{"formula": "Si–Si bond scission in SiH(SiH3)2-SiH3 (Si cluster model) by aqueous HF in the presence of HCl", "case": "3 additional explicit water molecules, 1 M preassociated etchant, direct pathway without adduct formation", "xc": "B3LYP-D4/C-PCM", "remark": "this method missed its lab check", "free energy difference at 25 °C between the two points that fix the ωB97M-V barrier (upper minus lower) [kJ/mol]": 148.3}
{"formula": "CH3N(CH)CH2* dissociation to CH3N(C)CH2* + H* at the (111) surface of iridium", "xc": "rev-vdW-DF2", "C-H bond length in the transition state (breaking bond) [Å]": 1.47, "rigid-slab imaginary frequency at the first-order saddle point, given as a positive number [cm-1]": 851, "q_ads(TS), net Bader charge [e]": -0.27, "ZPE difference between transition state and initial state [eV]": -0.14}
{"formula": "hafnon (HfSiO4)", "case": "Si vacancy, μ_tot(q = -1) = 1 μB, μ_tot(q = -2) = 2 μB, q = -1 in a metastable atomic configuration", "xc": "DFT-HSE06", "remark": "may be a broken-symmetry spin state; one charge is never the lowest (negative U); the spin is unsure; such energies were too low in their lab check", "vertical emission energy for recombination of a conduction band electron with the defect in charge state -1 [eV]": 3.66, "vertical defect-to-conduction-band transition energy, initial charge -2 [eV]": 6.27, "vertical optical emission energy, defect to valence band, charge -2 before capture [eV]": 0.97, "E_opt (vertical), hole photoionization to the valence band from charge -1 [eV]": 3.58}
{"formula": "3-atom Cu cluster on bare bixbyite In2O3(111)", "case": "most stable flat-lying geometry", "xc": "r2SCAN+rVV10", "d_min(Cu-Cu) in the cluster [Å]": 2.30, "d_min(O_surf) [Å]": 1.87, "Bader net charge on the supported cluster (positive = electron-deficient) [e]": 0.68, "sum of the Hirshfeld spin moments of the cluster atoms [μ_B]": 0.0, "cluster/support interaction energy with the isolated cluster kept at its adsorbed geometry (positive for attraction) [eV]": 4.95}
{"formula": "zinc-blende Ge0.5Si0.5", "case": "Co-for-Ge substitution", "xc": "r2SCAN with HSE06 band edges", "remark": "this method missed its lab check on levels", "ZPL (h⁺ capture at q = -1) [eV]": 0.68, "lattice reorganization energy λ (h⁺ capture, initial q = -1) [eV]": 0.31, "mean energy of the phonons coupled to hole capture by a centre of charge -1 [meV]": 24, "lower limit on the Huang–Rhys factor for hole capture by a center of charge -1": 12.8, "classical barrier for nonradiative hole capture in charge state -1 [eV]": 0.11, "emission FWHM at 300 K for hole capture in charge state -1 [eV]": 0.31}
{"formula": "AlN", "sg": "P63mc", "case": "I2 stacking fault on (0001), under 2% tensile biaxial strain in the plane, repeated every 49 Å", "xc": "TASK on r2SCAN geometries", "remark": "not checked against measurements", "calculated energy gap E_g of the pristine crystal (no fault) [eV]": 5.478}
{"formula": "GaCl2(H2O)-PH2(aq)", "case": "prior to attack on the bond marked by the dash", "xc": "ωB97M-V/SMD//B3LYP-D4", "Wiberg bond index of the Ga–P bond to the leaving group": 0.96, "IAO partial charge of the central Ga [e]": 0.80, "q_IAO(leaving P) [e]": -0.18, "E(HOMO) [eV]": -9.370, "LUMO level (possibly a diffuse orbital) [eV]": 0.410}
{"formula": "one oxygen atom introduced into the amorphous Ir45Ta55 structure", "case": "average over structural models, each at its lowest-energy site", "xc": "DFT-r2SCAN", "remark": "a learned potential made the glass", "distance from O to the nearest host atom [Å]": 2.05, "coordination number of O": 4.3}
{"formula": "the intermediate in the aqueous cleavage of the Si-As bond of SiH2(OH)-AsH2 (a cluster model of arsenic-doped silicon) by HF", "case": "3 further explicit waters, etchant at 1 mol/L, associative path; at this point: adduct", "xc": "ωB97M-V/SMD//B3LYP-D4", "Wiberg bond index of the Si–As bond to the leaving group": 0.74, "IAO partial charge of the central Si [e]": 1.14, "q_IAO(leaving As) [e]": -0.31, "Si-F Wiberg bond order (new bond)": 0.40}
{"formula": "EtOH adsorbed on bare anatase TiO2(101)", "case": "0.86 intact molecules per nm²", "xc": "ωB97M-V//r2SCAN+rVV10", "adsorption energy, defined as E(adsorbate/surface) − E(surface) − E(free adsorbate) [eV]": -1.23}
{"formula": "gas-phase reaction Ge(NMe2) → Ge + NMe2", "xc": "a collision-limit estimate on ωB97M-V//PBE0-D3(BJ)", "remark": "not checked against measurements", "log10 of an upper bound on the high-pressure rate constant in s⁻¹ at 200 °C": -16.5, "log10 of an upper bound on the high-pressure rate constant in s⁻¹ at 300 °C": -10.7, "log10 of an upper bound on the high-pressure rate constant in s⁻¹ at 400 °C": -6.7}
{"formula": "Ga1 N1", "sg": "P6_3mc", "case": "ordered alloy formed by replacing 1 out of every 4 Ga atoms with Al, wurtzite-type, uncharged Ga3AlN4 cell with P3m1 symmetry, Al ordered into full (0001) monolayers, shear plane (10-10), shear direction [-12-10], stress-free in all other components", "xc": "DFT-r2SCAN", "relative change in shear-plane spacing at 1.4% shear strain [%]": 0.0, "relative change in shear-plane spacing at 3.5% shear strain [%]": 0.1, "relative change in shear-plane spacing at 7% shear strain [%]": 0.4, "relative change in shear-plane spacing at 10.5% shear strain [%]": 0.8, "relative change in shear-plane spacing at 14% shear strain [%]": 1.3, "relative change in shear-plane spacing at 17.5% shear strain [%]": 1.9}